When a two-dimensional structure of H3CdSI3 (#1) (N = 4 layers) is calculated with DFT (LDA) (remark: doubtful), the electron affinity is 3.74 eV.

We ran N12-SX on a (11-20)-oriented ordered Mg0.25Cd0.75S0.25Te0.75 surface (#156) (film 11.1 angstroms in thickness) and found that its electron affinity is 3.21 eV.

When Se-site Sb in Hf3S4SeTe (#8) (sublattice concentration 1/4) is calculated with rVV10, the density of electronic states g(E) within roughly 0.4 eV on either side of the Fermi level is 0.203 states/eV per atom.

We ran DFT-HSE06 on a neutral In self-interstitial in Sc2RhIn8 (#123) (relative to the pure elements, supercell of 33 atoms) (remark: doubtful: it includes the strain energy of another functional's geometry) and found that its defect formation enthalpy ΔH_f is 2.34 eV.

We ran r²SCAN+D3(BJ) on a sheet of InGeTe3 (P-31m) (1 layer) and found that its cleavage energy is 0.29 J/m².

We ran MACE-MPA-0 (machine-learned potential) on SrScAs (I4/mmm) (remark: without LO-TO splitting) and found that its top zone-centre optical mode is 172 cm⁻¹.

We ran MACE-MPA-0 (machine-learned potential) on neutral antisite Cu on the Co sublattice (next to 10 Co and 2 Cu) in Co8Cu (#139) (supercell of 27 atoms, under copper-rich conditions) and found that its defect formation enthalpy ΔH_f is 0.37 eV.

We ran HISS on the (100) surface of Pb3O4 (Pbam) (17.0 Å film) and found that its electron affinity is 4.33 eV.

When a neutral vacancy on the Te sublattice in michenerite (PdBiTe) (supercell of 24 atoms) is calculated with rev-vdW-DF2, the density of electronic states g(E) within roughly 0.4 eV on either side of the Fermi level is 0.466 states/eV per atom.

When Zr substituting for Ti (next to 6 V) in Ti5V7 (P-3m1) (1 in 15) is calculated with DFT-PBEsol, the ΔE_sub is 0.14 eV.

We ran DFT (LDA) on a (110)-oriented V3Au2 surface (#139) (film 6.5 angstroms in thickness) (remark: doubtful: it includes the strain energy of another functional's geometry) and found that its γ_surf is 2.32 J/m².

When PbSn5Se6 (#12) is calculated with DFT-r2SCAN, the E_form is -0.45 eV/atom.